Calculated properties

formula & system & method & remark & net Hf GPC at 100 °C [atoms/nm²] & net Si GPC at 100 °C [atoms/nm²] & net Hf GPC at 200 °C [atoms/nm²] & net Si GPC at 200 °C [atoms/nm²] & net Hf GPC at 300 °C [atoms/nm²] & net Si GPC at 300 °C [atoms/nm²] \\
\hline
thermal ALD of HfSi on Si-terminated HfSi(210) (axes b < c < a) from Hf(N(CH3)2)3Cp, then SiH3Cl & doses: 10 Pa for 2 s then 100 Pa for 10 s, with 5 s purges & a mean-field microkinetic model on r2SCAN+rVV10//rev-vdW-DF2 (worse than guessing on published processes) & this model missed its lab check; the model has no sink for the precursor's carbon, so any that stays limits growth; no growth of HfSi, with solid SiC favoured; that may be false, as this functional puts deposition too far uphill & 0.00 & 0.00 & 0.00 & 0.00 & 0.00 & 0.00 \\